DFT results

F-Si(100) surface (2×1, 1 F on each dimer atom), etch step (*Si)2(*SiF)Si• + CH2F2(g) → (*Si)2(*SiF)SiF + CH2F(g) (the dangling bond taking F from CH2F2), 1.18 nm² cell
functional: RPBE//r2SCAN+rVV10
remark: r2SCAN+rVV10 missed its lab check on barriers; semilocal DFT tends to lower or remove radicals' barriers
E<sub>a</sub> (from the adsorbed state): 0.81 eV
E(TS) − E(separated reactants): 0.90 eV
backward barrier from the surface-bound products: 1.17 eV
overall barrier height (greatest energy of any state above any preceding one, desorption steps included): 0.90 eV

low-cristobalite SiO<sub>2</sub>(101) carrying 4.9 single (Q³) SiOH groups per 100 Å², reaction O-H* + NbCl5 → O-NbCl4* + HCl (first ligand exchange), 1.63 nm² cell
functional: HSE06-D3(BJ)//r2SCAN+rVV10 with a CCSD(T) cluster correction
remark: r2SCAN+rVV10 missed its lab check on barriers
activation energy E<sub>a</sub> measured from the adsorbed state: 0.58 eV
ΔE‡ relative to separated reactants: -0.58 eV
reverse barrier (from an intermediate): 0.52 eV
overall kinetic barrier (largest E<sub>later</sub> − E<sub>earlier</sub> over all pairs of states, counting desorption): 0.58 eV

amorphous Al<sub>2</sub>O<sub>3</sub> surface bearing 7.2 OH groups per nm², reaction C5H15N2Si* + H* → CH4 + C4H12N2Si* at a full inhibitor layer of tris(dimethylamino)(methyl)silane (bound by SiMe(NMe2)3 + H* → SiC5H15N2* + C2H7N; 1.8 per nm²), 1.11 nm² cell
functional: optB88-vdW//r2SCAN+rVV10
remark: r2SCAN+rVV10 missed its lab check on layers' densities and losses; one patch of a glass that a learned potential made; the slab has a lower form
energy barrier: 1.61 eV
energy change of reaction, with the products still adsorbed: -0.36 eV
energy change of reaction, with the gaseous product released from the surface: -0.06 eV
gaseous product desorption energy: 0.31 eV